Task: estimate the r2SCAN+rVV10 result for Li2Si6O13 (Cc, no. 9).
Answer: density 2.29 g/cm³ and cohesive energy 6.24 eV/atom

Q: What does DFT (r2SCAN) give for Ta2H7SiAs3O18 (P1, no. 1)?
A: The formation energy is -1.76 eV/atom.